- hexagonal AlCoTi (P63/mmc), (10-10) slab, d_slab = 7.2 Å: r²SCAN density of states N(E) averaged over approximately E_F ± 0.2 eV 0.561 states/eV per atom
- orthorhombic Ni4Pt3Co2Fe3 (Pmm2), gallium at the nickel position (Ga_Ni) (next to 4 Fe, 2 Ni and 6 Pt), 1 of 16 replaced: GAM (remark: doubtful: it includes the strain energy of another functional's geometry) energy of substitution -1.0 eV
- orthorhombic CuIrZr (Cmcm), (100) slab, d_slab = 6.3 Å: LDA WF 4.3 eV
- chalcopyrite CuBSe2, phosphorus at the copper position (P_Cu), 1 of 8 replaced: HSE calculated energy separation between the highest filled and lowest empty states 1.633 eV
- hexagonal WTaSSe3 (P-6m2), niobium at the tantalum position (Nb_Ta), 1 of 6 replaced: r²SCAN+rVV10 lattice constant a 3.345 Å, unit-cell edge length c 25.72 Å, average nearest-neighbor distance at the 6-coordinate dopant site 2.530 Å, relative change in mean atomic volume 0.015 %
- tetragonal Ba3Ge2Te6 (I4/mmm), neutral interstitial nitrogen (N_i), 33-atom simulation cell: GGA-PBEsol (remark: doubtful: the average over energy may be far from the value at the Fermi level itself, and can even change the other way) density of states N(E) averaged over approximately E_F ± 0.4 eV 0.326 states/eV per atom
- tetragonal Ga3Zn4PdLa2 (P-4m2): r²SCAN+SOC density of states N(E) averaged over approximately E_F ± 0.4 eV 0.414 states/eV per atom
- Cs2TaBr6 (Fm-3m), (110) surface, 7.5 Å film: HSE (remark: doubtful: the cells may be in different spin or electronic states, so their differences needn't come from the stated change) density of states N(E) averaged over approximately E_F ± 0.2 eV 0.569 states/eV per atom
- orthorhombic Al2ScTe4 (Imma): GGA-PBEsol density of states N(E) averaged over approximately E_F ± 0.4 eV 0.383 states/eV per atom
- rhombohedral HgCd4S2Se3 (R3m), (11-20) slab, d_slab = 8.5 Å: r²SCAN IP 6.0 eV
- CaMgGa2Al (I-4m2), (100) surface, 8.5 Å film: r²SCAN (remark: doubtful) density of states N(E) averaged over approximately E_F ± 0.2 eV 0.358 states/eV per atom
- monoclinic Cd2Pb4S3Se3 (C2/m), neutral interstitial hydrogen (H_i), 36-atom simulation cell: GGA-PBEsol largest displacement of a host atom 0.388 Å